[As(H$_{3}$SiO$_{4}$)$_{2}$(OH)] in water, trigonal pyramidal, singlet, ligand bound by 2 O, protonated at O ×6; ligand, in any protonation state: silicate by B3LYP-D4/C-PCM with no outer waters -> shortest bond length from As to the ligand's O 1.800 Å, longest bond length from As to the ligand's O 1.827 Å, bond length from As to hydroxide 1.819 Å